According to ωB97M-V/SMD//B3LYP-D4, the third intermediate in the aqueous oxidation of the Ge-Si bond of GeH(OH)2-SiH3 (a cluster model of SiGe) by H2O2 with HCl (3 further explicit waters, etchant at 1 mol/L, its parts already together, multistep oxidation; at this point: with the bond broken and nothing in its place) has a q_IAO(central Ge) of 0.53 e and an IAO charge on the leaving Si of 1.02 e.
At the ωB97M-V/SMD//B3LYP-D4 level, the third transition state in the aqueous cleavage of the Ge-Ge bond of Ge(OH)2-Ge on an edge of a ten-atom cage cut from germanium and capped with H, as on a (100) face (a cluster model of germanium) by OH⁻ (3 further explicit waters, etchant at 1 mol/L, associative path; at this point: H transfer) shows a q_IAO(central Ge) of 1.34 e and an IAO charge on the leaving Ge of -0.15 e.